DFT results

When Ge2ZrSnO6 (space group I4mm) (at 6 GPa) is calculated with r2SCAN, the volume per atom is 13.1 Å3/atom.
In experiments on DyMn2Si2 (I4/mmm), the saturation moment per atom is 1.31 μB (ThCr2Si2 type, powder, 4.2 K, at 20 kOe, Faraday method). When DyMn2Si2 (dysprosium manganese silicide) (space group I4/mmm) is calculated with PBEsol, the magnetization M is 1.64 Bohr magnetons per atom.
When magnetite (Fe3O4) (space group Fd-3m) (on the lattice of Ga3O4) is calculated with PBE, the mean nearest-neighbour distance is 2.000 Å and the average distance from the Fe site to the atoms in its nearest-neighbour shell is 2.065 Å.
When a two-dimensional crystal of HgSbSeS2 (+3.2% in-plane biaxial strain) is calculated with HSE06@PBE, the electron affinity (EA) is 4.53 eV.
We ran PET-OMat-S+D3(BJ) (machine-learned potential) on Li2ZrSeO6 (space group R3) (remark: without LO-TO splitting) and found that its highest optical phonon frequency at Γ is 780 1/cm.
We ran r2SCAN on a two-dimensional crystal of TiSe2 (titanium diselenide) (+3% in-plane biaxial strain) and found that its strain energy Es is 14.48 meV/atom and its average in-plane stress σ2D (+ tensile, − compressive) is 2.233 N/m.
We ran PET-MAD-S 1.6+D3(BJ) (machine-learned potential) on In4TeSe2S (space group P3m1) and found that its lowest Γ-point phonon frequency excluding acoustic modes (imaginary reported as negative) is 18.71 1/cm.
When PtNiSi2 (space group Pmn21) (+1.12% shear strain between [010] and [100]) is calculated with SevenNet-0 (machine-learned potential), the strain energy Es is 0.253 meV/atom and the shear stress τ is 0.525 GPa.
We ran PBE+D3(BJ) on HfSeTe (space group P2/m) (ε_[100] = +2.4%, uniaxial) and found that its computed electronic band gap is 0.00 eV.
We ran SevenNet-0 (machine-learned potential) on Sr2OTe (space group R-3m) and found that its enthalpy of formation is -2.02 eV/atom.
We ran PBEsol+D3 on trigonal tellurium and found that its lowest Γ-point phonon frequency excluding acoustic modes (imaginary reported as negative) is 70.55 1/cm.
We ran Stillinger-Weber (force field) on ordered Cd0.2Zn0.8S (space group R3m) (biaxial ε∥ = +1.2%, (10-10) plane) and found that its strain energy Es is 2.293 meV/atom and its half-trace of the in-plane stress tensor (compression negative) is 1.448 GPa.